compound; space group; case; theory; substitution energy [eV]
rhombohedral CoBaSe₂O₈; R-3, #148; S_O center (4-fold site), 1 out of 24; r²SCAN; 2.56